Computed values

DFT-PBE predicts that a Fe dopant on a Sn site (next to 4 S and 2 Se) in orthorhombic ordered SnS1.5Se0.5 (Imm2) (1 of 8 replaced) has a total magnetization of the cell of 2 Bohr magnetons and a max. atomic spin moment m_s of 1.778 Bohr magnetons.
GFN1-xTB (tight binding) gives cubic CuAg3Br4 (P-43m) a longitudinal acoustic velocity (polycrystalline average) of 3.161 km s⁻¹, a transverse elastic wave velocity in the polycrystal of 1.145 km s⁻¹ and a Debye temperature derived from elastic moduli of 125.0 K.
DFT-PBE predicts that a neutral Al antisite on the Ga site in orthorhombic MgGaAlO4 (Imma) (28-atom supercell) has a calculated largest spacing between adjacent energy levels near the Fermi level of 4.219 eV and a calculated energy of the lowest unoccupied state relative to the highest occupied state of 4.219 eV.
DFT (LDA) gives the (10-11) surface of AuCu4 (R-3m) (9.2 Å film) a workfunction of 5.12 eV.
vdW-DF-C09 predicts that a neutral Si-site vacancy (site 2 of 4) in trigonal ordered Si0.5Ge0.5 (P3m1) (supercell of 32 atoms, under germanium-rich conditions) (remark: doubtful: it includes the strain energy of another functional's geometry) has a formation energy of 2.86 eV.
DFT (LDA) gives the (010) surface of monoclinic KYC4 (C2/m) (5.8-Å-thick slab) a valence band maximum below the vacuum level of 5.72 eV.
PBE+D3(BJ) predicts that rhombohedral MoSTe (R3m) has a lattice parameter along the a axis of 3.324 Å, a unit-cell parameter c of 18.94 Å, a ρ of 7.027 g/cm^3, a mean nearest-neighbour distance of 2.515 Å and an average interlayer distance d of 6.313 Å.
DFT-PBEsol gives a neutral Si-on-Ti antisite (site 3 of 3) in NbTi3Si3Ge (Pm) (32-atom cell) an average nearest-neighbor outward relaxation at the defect site of 0.013 Å and a maximum displacement of a host atom from its unrelaxed position of 0.259 Å.
PET-OMat-S (machine-learned potential) predicts that monoclinic ordered GeS0.2Te0.8 (Cm) has a min. optical phonon freq. at Γ (imag. as negative) of 39.01 1/cm.
DFT-PBEsol gives the (010) surface of VWSi4 (Cmmm) (15.6 Å film) a workfunction of 4.36 eV.
DFT (LDA) predicts that a 2D form of orthorhombic LaYTe6 (Amm2) (1-layer-thick film) has a workfunction of 5.12 eV.
DFT-PBEsol predicts that Bi substituting for Si in SnSiS2Se2 (C2) (under +3% of biaxial strain in the (001) plane ({110} on the underlying tetragonal axes), 1 in 5) has a total magnetization of the cell of 1 Bohr magnetons and a max. atomic spin moment m_s of 0.148 Bohr magnetons.
DFT-r2SCAN predicts that a neutral Ge-on-C antisite in SnGeCSi5 (P1) (32-atom cell, from the pure elements) has a formation energy of -1.46 eV.
DFT (LDA) gives Ge substituting for Sb (next to 4 Al) in GaAl3PSb2As (Pm) (1 in 8) a calculated largest spacing between adjacent energy levels near the Fermi level of 0.538 eV and a calculated energy of the lowest unoccupied state relative to the highest occupied state of 0.000 eV.
DFT-r2SCAN predicts that the (11-20) surface of hexagonal CaCuP (P63/mmc) (4.0-Å-thick slab) has a calculated lowest direct band-gap energy E_dir of 1.210 eV.
DFT-PBEsol predicts that the (010) surface of PtPdTe4 (C2/m) (8.1 Å film) has a workfunction of 4.79 eV.